| Formula | Space group | System | Functional | Result | measured |
|---|---|---|---|---|---|
| GaP | - | (110) surface plane, 15.4 Å film | DFT-PBE | theoretical band-gap energy 1.1 eV | bulk GaP (zinc-blende, F-43m): band gap 2.3 eV (indirect) |
| HfNCl | R-3m, no. 166 | O_Cl, under +1.6% of biaxial strain in the (0001) plane (on the ordered crystal's own axes), 25% O | B3LYP+D3(BJ) | theoretical largest energy gap near the Fermi level 1.732 eV; theoretical HOMO-LUMO energy gap ΔE_HL 0.675 eV; net magnetic moment of the simulation cell (spin only) 1 μB; largest single-site spin moment (m_max) 0.380 μB | undoped HfNCl (β, R-3m): band gap 3.5 eV (indirect, approximate) |
| CoAuCuIn | F-43m, no. 216 | Al_Au, 12.5% Al | DFT-PBE | electronic DOS in a window of about ±0.4 eV centered on the Fermi energy 0.720 states/eV per atom | - |
| Cs2YAgF6 | Fm-3m, no. 225 | (110) surface plane, 13.3 Å film | DFT-PBE | CBM depth below vacuum 3.2 eV | - |